First-principles data

Crystal, Space group, System, Method, Remark, ΔE_sub [eV]
AlGaNAs, "Pmm2, orthorhombic", "silicon on the nitrogen site (SiN), site fraction 1/8", PET-OMat-S (machine-learned potential), -, 1.4
Ga3AsSb2, I-4m2, "Se substituting for As, 1 in 5", PET-OMat-S (machine-learned potential), -, -0.2
GaInNSb, "R3m, rhombohedral", "cobalt on the gallium site (CoGa), site fraction 1/7", r²SCAN, -, 0.1
AlCrNbC, "P6_3mc, hexagonal", "chlorine on the carbon site (ClC), site fraction 1/8", DFT-LDA, -, 2.2
ordered Al0.25Ga0.75P, "P-43m, cubic", "cadmium on the aluminum site (CdAl), site fraction 1/4", GGA-PBEsol, doubtful, 1.9
InAlSb2, I-42d, "Te substituting for Sb, 1 in 16", GGA-PBEsol, doubtful, 0.0
BC8 C, -, "gallium substitutional (GaC), site fraction 1/32", GGA-PBE, doubtful: it includes the strain energy of another functional's geometry, 6.5
rock salt ScN, "Fm-3m, cubic", "zirconium on the scandium site (ZrSc), site fraction 1/16", GGA-PBE, -, -0.3
ordered Hf0.75Zr0.25O2, "P-42m, tetragonal", "yttrium on the zirconium site (YZr), site fraction 1/4", PET-OMat-S+D3(BJ) (machine-learned potential), -, 1.0
Mg2PdAg, Cmmm, "Au substituting for Ag, under +1.2% of biaxial strain in the (110) plane, 1 in 8", PET-OMAD-S (machine-learned potential), -, -0.7
Ti2NiMnO6, "R3, rhombohedral", "copper on the nickel site (CuNi), site fraction 1/4", r2SCAN+rVV10, doubtful: it includes the strain energy of another functional's geometry, 1.3
Sb2AsPO10, "C2, monoclinic", "bismuth on the antimony site (BiSb), site fraction 1/4", DFT-LDA, doubtful: it includes the strain energy of another functional's geometry, 2.2
C3GeSi6, "Cm, monoclinic", "aluminum on the carbon site (AlC) (site 1 of 3), site fraction 1/9", GGA-PBEsol, -, 1.2
ordered In0.5Al0.5Bi, "P-4m2, tetragonal", "gallium on the aluminum site (GaAl), site fraction 1/8", GGA-PBEsol, -, -0.1
ScSbO4, Cmmm, "Sn substituting for Sc, 1 in 4", GGA-PBE, -, 5.5
WMoS4, P-6m2, "Nb substituting for W, 1 in 4", r2SCAN+D3(BJ), -, -0.9
ordered Ga0.75Al0.25As, "P-4m2, tetragonal", "silicon on the gallium site (SiGa) (site 1 of 2), 1-in-12 doping, with +1% equibiaxial strain parallel to (001)", GGA-PBEsol, doubtful, 1.2
4H-SiC, -, "gallium on the silicon site (GaSi) (site 2 of 2), site fraction 1/16", PET-OMat-S (machine-learned potential), -, 2.3
Bi2Sb4Se2Te7, "P1, triclinic", "tin on the bismuth site (SnBi) (next to 2 Se and 4 Te), site fraction 1/4", GGA-PBEsol, doubtful, 0.0
Al4Sr, "I4/mmm, tetragonal", "calcium on the strontium site (CaSr), site fraction 1/5", GGA-PBEsol, doubtful: it includes the strain energy of another functional's geometry, 0.3
AlGa2As3, "I-4m2, tetragonal", "germanium on the aluminum site (GeAl), site fraction 1/5", GGA-PBE, -, 1.6
Ga4AsPSb2, Pm, "Si substituting for P, 1 in 4", DFT-LDA, doubtful: it includes the strain energy of another functional's geometry, 1.0
Ge2S3Se, -, "Te substituting for S (site 2 of 3) in a sheet, 1 in 18", GGA-PBE, -, 0.6
ordered W0.25Mo0.75S1.75Te0.25, "P3m1, trigonal", "scandium on the molybdenum site (ScMo) (site 3 of 3), site fraction 1/9", PET-OMat-S+D3(BJ) (machine-learned potential), -, -0.6